## Li5Lu3V2O10 [P-1]
r2SCAN+U+rVV10 results
net magnetization: 0.00 μB per atom

## K2CuF5 [Pnma]
r2SCAN meta-GGA results
net magnetization: 0.00 μB per atom